Simulation summary

second transition state in the aqueous cleavage of the Si-O bond of Si(OH)2F-OSiH3 (a cluster model of SiO2) by NH2OH (by its O), 3 further explicit waters, etchant at 1 mol/L, associative path; at this point: H transfer
functional: B3LYP-D4/C-PCM
interatomic distance r(Si-O) for the bond to the departing group: 1.821 Å
imaginary frequency (absolute value): 527 cm^-1

gas-phase dissociation ZrCp⁻ → Zr⁻ + Cp
functional: ωB97M-V//ωB97X-D3(BJ)
remark: not checked against measurements; spin-contaminated; an atom's spin-orbit lowering may be too small
dissociation energy (T = 0 K): 4.34 eV

the gas-phase dissociation GeMe(OH)2⁺ → Ge(OH)2⁺ + CH3
functional: ωB97M-V//ωB97X-D3(BJ)
remark: not checked against measurements
dissociation energy (T = 0 K): 3.74 eV

methylated amorphous SiO2 (a model of SiOCH), with 2.8 Si-CH3 and 1.4 OH per nm², reaction [CHO2]* + Ru(EtCp)2 → EtCp* + [CHO2]Ru(EtCp) (Ru(EtCp)2 = bis(ethylcyclopentadienyl)ruthenium) at a full inhibitor layer of HCOOH (bound by HCOOH + OH* → CHO2* + H2O; 1.4 per nm²), 1.45 nm² cell, gas at 10 Pa
functional: transition-state theory on rev-vdW-DF2//r2SCAN+rVV10
remark: not checked against measurements; one patch of a glass that a learned potential made; the slab may have a lower form; with estimated vibrations
Arrhenius activation energy for product desorption into the gas phase at 250 °C: 0.93 eV
common logarithm of k<sub>des</sub> in s⁻¹ for the volatile product at 250 °C: 7.9

tetragonal-phase Hf<sub>0.5</sub>Zr<sub>0.5</sub>O<sub>2</sub> with space group P42/nmc, clamped to the polar phase's (101) plane at +3% biaxial strain, in its own lowest orientation, one quasi-random Hf16Zr16O64 cell
functional: r2SCAN+rVV10
remark: the tetragonal cell is distorted, and is tetragonal only on average
volume per cation site: 34.07 Å3
half the trace of the in-plane stress tensor (tensile positive): 2.5 GPa

cubic indium oxide, substitutional Sb impurity at the In site (Sb<sub>In</sub>), S6-symmetric In site, charge +2, no free-carrier scattering
functional: HSE06 (partly with r2SCAN force constants) + T-matrix and Boltzmann transport
remark: the same calculation in r2SCAN missed its lab check on dopants that give free carriers; the defect's scattering is probably a little low
defect concentration for a 10% reduction in lattice thermal conductivity at 300 K: 2.7e+20 cm⁻³

reaction Ni(CH<sub>2</sub>CHCH<sub>2</sub>)* → Ni* + CH<sub>2</sub>CHCH<sub>2</sub>* on Al/Ni-terminated NiAl(110)
functional: optB88-vdW//rev-vdW-DF2
remark: this method puts whole depositions too far uphill
ΔE<sub>rxn</sub> (species adsorbed separately): 0.86 eV

aminated m-HfO<sub>2</sub>(001) (3.8 μ-NH<sub>2</sub>/nm², 3.8 μ-OH/nm²) + 7.6 adsorbed HCl/nm², removal of one surface atom as H2O(g), 1.05 nm² cell
functional: RPBE//r2SCAN+rVV10
remark: not checked against measurements; a rebuilt layer, which a real surface needn't reach; an upper bound; the starting surface has a lower form
energy required for removal at the least strongly held site found, any ligands being taken from the surface: 0.74 eV

hexagonal Zr<sub>4</sub>Al<sub>3</sub> (P6/mmm, No. 191), Al monovacancy (V<sub>Al</sub>)
functional: r2SCAN + dilute-defect thermodynamics with r2SCAN vibrations
remark: this method missed its lab check on diffusion in compounds; uses lower magnetic states in which it wasn't relaxed
log10 c<sub>eq</sub> (per lattice site) at 400 °C, stoichiometric composition: -15.6
base-10 logarithm of the equilibrium number of defects per lattice site at 400 °C in off-stoichiometric material with 0.2 at.% excess aluminum: -20.3
base-10 logarithm of the equilibrium number of defects per lattice site at 400 °C in off-stoichiometric material with 0.2 at.% excess zirconium: -10.9

amorphous AlF3, ligand transfer F* + Hhfac → hfac* + HF, which hands hfac to a top Al atom (originally bonded to 5 F), 1.39 nm² cell
functional: ωB97M-V//r2SCAN+rVV10
remark: r2SCAN+rVV10 missed its lab check on barriers; a higher saddle may lie on the way; a lower path may exist; one site of one small amorphous model; the barrier may be largely the molecule's release from another site
activation barrier relative to the adsorbed state: 1.60 eV
TS energy relative to separated reactants: -0.09 eV
reverse activation barrier relative to the adsorbed products: 0.08 eV

substitutional N on the O site in amorphous In-Zn-O (In:Zn = 2:1), at an O site originally bonded to In at 2.13 Å, In at 2.17 Å, In at 2.18 Å, In at 2.24 Å
functional: HSE06
remark: a learned potential made the glass; not checked against measurements, and a related check on crystals missed; the RPA puts such levels lower in energy; one site in one model
(-/+) defect level below the bottom of the conduction band: 0.13 eV

clean Mo(110) surface, reaction [C5H13O2Si]* + Mo(CO)6 → [C5H13O2Si]Mo(CO)5* + CO at a full inhibitor layer of trimethoxy(propyl)silane (bound by Si(nPr)(OMe)3 → SiC5H13O2* + CH2O* + ½ H2; 2.0 per nm²), 1.54 nm² cell, gas at 10 Pa
functional: transition-state theory on r2SCAN+rVV10
remark: not checked against measurements; from a constrained structure, not a true saddle; the top may be a constrained point on the way into the layer; with estimated vibrations
Arrhenius activation energy of the surface reaction starting from the adsorbed state at 250 °C: 0.70 eV
log10 of the frequency factor for reaction of the adsorbed molecule in s⁻¹ at 250 °C: 10.8
decadic logarithm of the rate coefficient in s⁻¹ for reaction out of the adsorbed state at 250 °C: 4.0
base-10 logarithm of the reverse rate coefficient in s⁻¹ at 250 °C: -0.2
log10 γ (γ = reaction probability per collision) at 250 °C: -8.3

clean W(110) surface, reaction SiMe(NMe2)3 → SiMe(NMe2)2* + NMe2* (SiMe(NMe2)3 = tris(dimethylamino)(methyl)silane), 1.13 nm² cell
functional: RPBE//r2SCAN+rVV10
remark: r2SCAN+rVV10 missed its lab check on barriers
activation energy from the adsorbed state: 0.10 eV
TS energy relative to separated reactants: 1.24 eV

reaction Mo((CH3)3CNH)(NH)* + H* → Mo(NH)* + (CH3)3CNH2* on Mo/N-terminated β-Mo2N(001)
functional: r2SCAN+rVV10//rev-vdW-DF2
remark: this method puts whole depositions too far uphill; the program warned about an electronic state
ΔE<sub>rxn</sub> (species adsorbed separately): 1.39 eV

wurtzite AlN doped with Zn on 6.25% of cation sites and charge-compensated by vacancies on 2.08% of the N sites, stress-free, one quasi-random Al45Zn3N47 cell, lowest unconstrained path found for polarization reversal in 48 formula units
functional: HSE06 on r2SCAN+rVV10 geometries
calculated band gap (at the transition state): 2.3 eV

vacuum-separated ZrO<sub>2</sub> (110) slab containing 8 cation layers and constructed from the monoclinic structure (space group P21/c), 1×2 cell, bare
functional: r2SCAN+rVV10
remark: not checked against measurements
surface stress along the 5.29 Å cell edge (tensile positive): -2.70 N/m
surface stress perpendicular to the 5.29 Å cell edge (tensile positive): 1.63 N/m
abs. shear surface stress (along the 5.29 Å cell axis): 0.21 N/m

gas-phase dissociative electron attachment e⁻ + SiBr(NMe2) → SiBr⁻ + NMe2
functional: CCSD(T)//ωB97X-D3(BJ)
remark: not checked against measurements
thermochemical onset at 0 K: 2.69 eV

amorphous multicomponent oxide with In, Ga and Zn cations in a mole ratio of 1:2:1, In atom (bonded to 6 O; 3.65 Å from the defect) at an O vacancy holding one H (charge -1; as H on metal; the missing O was bonded to 1 In and 2 Ga; nearest metals In at 1.6 Å, Ga at 1.7 Å, Ga at 2.0 Å, Zn at 3.4 Å and In at 3.8 Å)
functional: r2SCAN
remark: such values missed their lab check, which had only other elements; a learned potential made the glass; metals trap two of the electrons, and in HSE06 such forms are almost never as stable as charge +1
C_Q(¹¹⁵In): 200 MHz
asymmetry parameter of the nuclear quadrupole interaction: 0.37

clean (2×4)-reconstructed (001) surface of InP with mixed dimers, reaction CBr4(g) → CBr3* + Br* (dissociative adsorption; CBr3 goes to the In atom and Br to the P atom) at the two atoms of one dimer (bare In and bare P), 2.77 nm² cell
functional: transition-state theory on RPBE//r2SCAN+rVV10
remark: r2SCAN+rVV10 missed its lab check on barriers
log10 of the number of barrier crossings per second per free site from the gas at 1 Torr, 400 °C: -2.5
log10 of the number of barrier crossings per second per free site from the gas at 1 Torr, 550 °C: -1.8
log10 of the number of barrier crossings per second per free site from the gas at 1 Torr, 700 °C: -1.2

SiFI₃/NiSi₂(111) (Si-terminated)
functional: r2SCAN+rVV10//rev-vdW-DF2
remark: the same calculation in rev-vdW-DF2 missed its lab check
adsorbate binding energy (negative = attractive): -0.67 eV
formation energy referenced to gas-phase HF, SiH<sub>4</sub>, HI and H<sub>2</sub>: -4.00 eV

gas-phase silylation SiHCl3 + SiHCl3 → Si2Cl6 + H2
functional: ωB97X-D3(BJ)
ΔS<sub>r</sub>(T = 298 K, P = 1 bar): -52.5 J/(mol K)
zero-point vibrational energy contribution to the heat of reaction: -16.3 kJ mol⁻¹

Si(111), with one H on each top Si atom, etch step (*Si)2Si(OH)2 + H2O(g) → (*Si)Si(OH)3 + *SiH (H2O breaking the Si-Si back bond; once the site has reacted with 1 H2O), 1.15 nm² cell
functional: transition-state theory on r2SCAN+rVV10
remark: this method missed its lab check on barriers
decadic logarithm of the barrier-crossing frequency per vacant site in s⁻¹ from the gas at 1 Torr and 25 °C: -13.0
decadic logarithm of the barrier-crossing frequency per vacant site in s⁻¹ from the gas at 1 Torr and 250 °C: -6.9
decadic logarithm of the barrier-crossing frequency per vacant site in s⁻¹ from the gas at 1 Torr and 600 °C: -3.6
log₁₀[k(25 °C)/s⁻¹] for reaction from the adsorbed complex: -9.9
log₁₀[k(250 °C)/s⁻¹] for reaction from the adsorbed complex: -0.8
log₁₀[k(600 °C)/s⁻¹] for reaction from the adsorbed complex: 4.0

zircon (ZrSiO<sub>4</sub>), O monovacancy (V<sub>O</sub>), charge -1, spin 1/2, about Cs symmetry, nucleus: O with 1 Si at 1.61 Å and 2 Zr at 2.20 to 2.21 Å, 2.21 Å from the atom with the most spin, mean of 2 alike
functional: r2SCAN on HSE06 geometries
remark: in a test radical the isotropic part was over 25% off the all-electron value
isotropic ¹⁷O hyperfine constant A<sub>iso</sub>: 0.41 MHz
¹⁷O anisotropic HFCC A<sub>aniso</sub> (A∥ = A<sub>iso</sub> + 2A_aniso): -1.64 MHz

4H-SiC(0001), with one OH on each top Si atom, band of the torsion of OH bonded to Si (mixed with the motion of the slab's own bonds; 7 modes per cell), 1.0 nm² cell
functional: r2SCAN+rVV10
remark: an idealized termination; less sure, as it couples to atoms that were held
min. harmonic freq. in the band: 456 cm^-1
highest harmonic normal-mode frequency within the band: 509 cm^-1